Calculated properties

N-modified Mo(100) (1.3 N nm⁻² added to the bare surface), recoil ejection of Mo from the surface, 0 K, 0.79 nm² cell, one trajectory: Mo kicked outward along the normal with 6.792 eV, 9 Mo-Mo and 1 Mo-N bonds to the surface, 0.60 Å below the topmost atom by r2SCAN molecular dynamics -> greatest force pulling the Mo back 2.54 eV/Å, rise of the Mo at the greatest force 0.46 Å, angle of its flight from the normal (as the Mo comes clear) 28 degrees, kinetic energy of its lateral motion (as the Mo comes clear) 0.09 eV, kinetic energy of the slab (as the Mo comes clear) 0.23 eV, largest displacement in the slab (as the Mo comes clear) 0.21 Å